First-principles data

## Cl_O in amorphous In-Ga oxide (In:Ga = 1:1), O site with O–Ga bonds of 1.85, 1.88 and 2.04 Å before defect formation, ε<sub>F</sub> at the CBM, μ = ½E(Cl<sub>2</sub>) and ½E(O<sub>2</sub>)
DD-PBE0 results
remark: a learned potential made the glass; not checked against measurements; one site in one model; the ion has left its site, so it's more like an interstitial near a neutral vacancy; includes a lasting rearrangement of the glass
defect formation energy E^f[X^q] for q = -1: 3.62 eV

## CHCHC(CCH)CHC* on Ru(10-15)
rev-vdW-DF2 results
remark: this method missed its lab check
energy of formation from CH<sub>4</sub>(g) and H<sub>2</sub>(g): 6.21 eV

## CH<sub>2</sub>CCHCCH<sub>2</sub>* on Mo(111)
RPBE//rev-vdW-DF2 results
remark: the same calculation in rev-vdW-DF2 missed its lab check
energy of formation from CH<sub>4</sub>(g) and H<sub>2</sub>(g): 5.62 eV

## Al(N(CH3)2)Cp adsorbed on Al-terminated Al3Ti(110)
rev-vdW-DF2 results
remark: this method missed its lab check
formation energy relative to Al(s), CH<sub>4</sub>(g), NH<sub>3</sub>(g) and H<sub>2</sub>(g): 5.31 eV

## Ir(CF<sub>3</sub>C(O)CC(CF<sub>3</sub>)O) surface species on the (211) facet of Ir
RPBE//rev-vdW-DF2 results
remark: the same calculation in rev-vdW-DF2 missed its lab check
reaction energy of formation from solid iridium and the gases H<sub>2</sub>O, CH<sub>4</sub>, HF and H<sub>2</sub>: 11.60 eV

## F_O in amorphous In-Ga oxide (In:Ga = 3:1), site-averaged, E<sub>F</sub> at the CBM, relative to ½F<sub>2</sub> and ½O<sub>2</sub>
HSE06 results
remark: a learned potential made the glass; not checked against measurements; some sites trap no further electrons; some of its traps are shallow in r2SCAN, and may ionise in a larger cell
defect formation energy E^f[X^q] for q = -1: 1.52 eV

## CHCHCHCCH on the Si-terminated (111) surface of CoSi<sub>2</sub>
RPBE//rev-vdW-DF2 results
remark: the same calculation in rev-vdW-DF2 missed its lab check
energy of formation from CH<sub>4</sub>(g) and H<sub>2</sub>(g): 7.00 eV

## CCC adsorbed on Si-terminated ZrSi2(021) (axes c < a < b)
RPBE//rev-vdW-DF2 results
remark: the same calculation in rev-vdW-DF2 missed its lab check
energy of formation from CH<sub>4</sub>(g) and H<sub>2</sub>(g): 5.54 eV

## iridium vacancy in amorphous Ir<sub>45</sub>Ta<sub>55</sub>, averaged over the different sites
PBEsol on r²SCAN geometries results
remark: not checked against measurements; a learned potential made the glass; only 2 sites gave a value; sites were chosen for an easy hop of the host's atom
formation energy under Ir-rich conditions (μ_Ir set to bulk Ir): 2.67 eV

## CNC(CH₂)NC on the (111) surface of rhodium
RPBE//rev-vdW-DF2 results
remark: the same calculation in rev-vdW-DF2 missed its lab check
ΔE<sub>f</sub> (vs. CH<sub>4</sub>(g), NH<sub>3</sub>(g), H<sub>2</sub>(g)): 7.54 eV

## H interstitial near the Al<sub>2</sub>O<sub>3</sub>/Al<sub>0.25</sub>Ga<sub>0.75</sub>N(0001) interface, 5.0 Å into the amorphous Al2O3 from interface 1, the Ga face, (0001), of Al0.25Ga0.75N against Al2O3, bonded to 1 O at charge +1, bonded to 2 Al at charge -1, Fermi level at the VBM of Al0.25Ga0.75N, against H2 molecules
HSE06 results
remark: one site in one model; the H stays a proton, with its electrons on the stack's own atoms; not checked against measurements
E^f (q = 0): 2.15 eV

## NH2 adsorbed on Si-terminated C49-TiSi2(021) (axes a < c < b)
r²SCAN+rVV10//rev-vdW-DF2 results
remark: the same calculation in rev-vdW-DF2 missed its lab check
energy of formation from NH<sub>3</sub>(g) and H<sub>2</sub>(g): -1.52 eV

## Si2 adsorbed on Al/Sc-terminated Al3Sc(111)
optB88-vdW//rev-vdW-DF2 results
remark: the same calculation in rev-vdW-DF2 missed its lab check
energy of formation from SiH<sub>4</sub>(g) and H<sub>2</sub>(g): 0.00 eV

## one added water molecule (whole or as two hydroxyls) in amorphous In-Zn oxide (In:Zn = 5:1), at a site beside a void where it rests at charge 0 as two hydroxyls, with O bonded to In at 2.25 Å, In at 2.33 Å, In at 2.36 Å, and O bonded to In at 2.18 Å, In at 2.28 Å, In at 2.35 Å, Fermi level at the conduction band minimum, against water vapour
DD-PBE0 results
remark: a learned potential made the glass; not checked against measurements, and a related check on crystals missed; without dispersion; one site in one model
defect formation energy E^f[X^q] for q = 0: -1.38 eV

## CH<sub>3</sub>CO* on Cu(111)
optB88-vdW//rev-vdW-DF2 results
remark: the same calculation in rev-vdW-DF2 missed its lab check
ΔE<sub>f</sub> (vs. CH<sub>4</sub>(g), H<sub>2</sub>O(g), H<sub>2</sub>(g)): 2.52 eV

## interstitial H atom in the vicinity of the a-HfO<sub>2</sub>/a-In<sub>3</sub>GaZn<sub>2</sub>O<sub>8</sub> interface, 3.0 Å into the amorphous In3GaZn2O8 from interface 1, bonded to 1 O at charge +1, bonded to 2 O at charge -1, Fermi level at the VBM of amorphous In3GaZn2O8, against H2 molecules
HISS results
remark: one site in one model; not checked against measurements
E^f (q = +1): -3.42 eV

## adsorbed AlClF on Al/Co-terminated CoAl(110)
RPBE//rev-vdW-DF2 results
remark: the same calculation in rev-vdW-DF2 missed its lab check
formation energy relative to Al(s), HCl(g), HF(g) and H<sub>2</sub>(g): -3.34 eV

## CH2CCC adsorbed on Ni/Si-terminated NiSi(111)
RPBE//rev-vdW-DF2 results
remark: the same calculation in rev-vdW-DF2 missed its lab check
energy of formation from CH<sub>4</sub>(g) and H<sub>2</sub>(g): 6.37 eV

## CH<sub>2</sub>C(CH)CH<sub>2</sub>(ads) on nitrogen-terminated ε-TaN(10-11)
optB88-vdW//rev-vdW-DF2 results
remark: the same calculation in rev-vdW-DF2 missed its lab check
energy of formation from CH<sub>4</sub>(g) and H<sub>2</sub>(g): 2.47 eV

## F on O's site in amorphous Ga2O3, at an O site originally bonded to Ga at 1.86 Å, Ga at 1.89 Å, Ga at 1.96 Å, Fermi level at the conduction band minimum, against ½F2 and ½O2
HISS results
remark: a learned potential made the glass; not checked against measurements; one site in one model
defect formation energy E^f[X^q] for q = +1: 0.81 eV

## adsorbed Al(CH<sub>3</sub>)F on Al/Ni-terminated NiAl(110)
r²SCAN+rVV10//rev-vdW-DF2 results
remark: the same calculation in rev-vdW-DF2 missed its lab check
formation energy relative to Al(s), CH<sub>4</sub>(g), HF(g) and H<sub>2</sub>(g): -2.26 eV

## F interstitial in amorphous In-Ga-Zn-O (In:Ga:Zn = 3:1:2), site of a threefold-coordinated fluoride anion at charge -1, F–In distances of 2.26, 2.27 and 2.48 Å, Fermi energy at the conduction band edge, with respect to ½F<sub>2</sub>
HSE06 results
remark: a learned potential made the glass; not checked against measurements; one site in one model; includes a lasting rearrangement of the glass
defect formation energy E^f[X^q] for q = -1: -2.69 eV

## Cl on O's site in amorphous In-Ga-Zn oxide (In:Ga:Zn = 5:1:3), at an O site originally bonded to In at 2.07 Å, Zn at 2.15 Å, In at 2.23 Å, In at 2.34 Å, Fermi level at the conduction band minimum, against ½Cl2 and ½O2
HISS results
remark: a learned potential made the glass; not checked against measurements; one site in one model; may include the glass's own relaxation
defect formation energy E^f[X^q] for q = +1: 0.64 eV

## (N<sub>2</sub>)_i in low-density a-InGaZnO<sub>4</sub> (ρ = 4.75 g cm⁻³), for E<sub>F</sub> at the CB minimum and a reservoir of N<sub>2</sub> gas, at the edge of a void where it settles at charge 0 as undissociated N<sub>2</sub>, one N having zero metal coordination and its partner attached to Zn at 2.30 Å
DD-PBE0 results
remark: a learned potential made the glass; not checked against measurements; without dispersion; one site in one model
defect formation energy E^f[X^q] for q = 0: -0.15 eV